First-principles data

With optB86b-vdW, we obtain for a 5-layer stack of WS2 in AbA BcB CaC AbA CaC stacking (bottom-up stacking notation, uppercase anions) (remark: not checked against measurements) a mean on-site electrostatic potential of layer 2 with respect to that of layer 1 (layers labeled from the bottom) of -49.6 mV, a mean on-site electrostatic potential of layer 3 with respect to that of layer 2 (layers labeled from the bottom) of -57.6 mV, a mean on-site electrostatic potential of layer 4 with respect to that of layer 3 (layers labeled from the bottom) of -56.9 mV and a mean on-site electrostatic potential of layer 5 with respect to that of layer 4 (layers labeled from the bottom) of 48.8 mV.

Calculations on the AbA BaB AcA CbC BcB polytype of 5-layer MoS2 (bottom-up stacking notation, uppercase anions) with r2SCAN+rVV10 (remark: not checked against measurements) yield a mean on-site electrostatic potential of layer 2 with respect to that of layer 1 (layers labeled from the bottom) of 7.7 mV, a number of electrons transferred per unit area from layer 1 to layer 2 above it of -0.10 ×10¹² cm⁻², a mean on-site electrostatic potential of layer 3 with respect to that of layer 2 (layers labeled from the bottom) of -55.3 mV, a number of electrons transferred per unit area from layer 2 to layer 3 above it of 1.77 ×10¹² cm⁻², a mean on-site electrostatic potential of layer 4 with respect to that of layer 3 (layers labeled from the bottom) of -57.1 mV and a number of electrons transferred per unit area from layer 3 to layer 4 above it of 1.78 ×10¹² cm⁻².